DFT results

According to r2SCAN meta-GGA, Br bound to the W vacancy in CW [P$\bar{6}$m2] (remark: not checked against measurements; the small cell strains the interstitial, raising its energy) has a base-10 logarithm of the number of vacancies per host atom needed to bind half of the bromine atoms at 100 °C of -105.6, a base-10 logarithm of the number of vacancies per host atom needed to bind half of the bromine atoms at 400 °C of -58.9 and a base-10 logarithm of the number of vacancies per host atom needed to bind half of the bromine atoms at 800 °C of -37.3.